First-principles data

Crystal  Symmetry  System  Method  Result
MnRh5In4  #123  -  HSE03  N(E) within ~0.2 eV of E_F 0.215 states/eV per atom; electron spin polarization in an energy window around E_F 6.75 %; highest spin magnetic moment among all atomic sites 4.268 Bohr magnetons
MnRh2Ga  #225  (110) slab, t_film = 8.4 Å  hybrid DFT (HSE06)  N(E) within ~0.2 eV of E_F 0.221 states/eV per atom; electron spin polarization in an energy window around E_F -37.89 %; highest spin magnetic moment among all atomic sites 4.416 Bohr magnetons
IrRhZn4Si2  #187  -  DFT (r2SCAN)  N(E) within ~0.2 eV of E_F 0.168 states/eV per atom
WMoCr  -  (100)-oriented film, thickness t ≈ 9 Å (ordered-cell indices)  hybrid DFT (HSE06)  N(E) within ~0.2 eV of E_F 0.559 states/eV per atom
Ni3Au2In2  R-3m  -  DFT-LDA  N(E) within ~0.2 eV of E_F 0.572 states/eV per atom
Ru2PtGa3  P4/mmm  (101) surface, 8.6 Å film  hybrid DFT (HSE06)  N(E) within ~0.2 eV of E_F 0.349 states/eV per atom
MgScNi  #189  -  DFT (r2SCAN)  N(E) within ~0.2 eV of E_F 0.866 states/eV per atom
AgCu3Al3  #160  (11-20) slab, t_film = 6.9 Å  DFT (PBEsol)  N(E) within ~0.2 eV of E_F 0.387 states/eV per atom